Simulation summary

## Mg$_2$SnTe$_3$ (P6$_3$/mmc)
r²SCAN+rVV10 results
average volume per atom: 28.3 Å^3/atom

## (211)-oriented Au$_2$CuO$_4$ surface (I4$_1$/a)
r²SCAN+U+rVV10 results
electron work function: 6.52 eV

## aluminium phosphide (AlP) (Pbam)
HSE results
calculated direct band gap: 2.61 eV
measured: AlP (zincblende, F-43m): smallest direct gap = 3.62 eV (300 K, excitonic gap, photoluminescence)

## Ni-stabilized beta''-alumina (Al$_{10}$Na$_2$NiO$_{17}$)
HSE results
calculated band gap: 4.92 eV

## Tm3Bi13O24 (R3), (0001) surface
r²SCAN results
surface energy σ: 0.57 J/m²

## Ba$_3$Hf$_2$KO$_{10}$Ta (P4/mmm)
a learned potential, on slabs that it relaxed and DFT didn't results
average surface energy of the equilibrium crystal shape from slabs relaxed with a machine-learned potential rather than DFT: 0.78 J/m²
area fraction of the dominant facet family in the Wulff shape (MLIP-relaxed slabs, no DFT relaxation): 58 %
equilibrium crystal shape (ECS) flatness (slabs relaxed by ML potential, not DFT): 2.69
equilibrium morphology elongation (slabs optimised with an ML potential, not with DFT): 1
equilibrium morphology sphericity (slabs optimised by ML potential, not by DFT): 0.75

## W7PoO24 (P-1)
r²SCAN+U results
E$_{form}$: -1.98 eV/atom

## (0001)-oriented Al$_4$C$_4$Hf surface (P-3m1)
r²SCAN results
r2SCAN-calculated energy of nondissociative adsorption of CH$_4$: -0.06 eV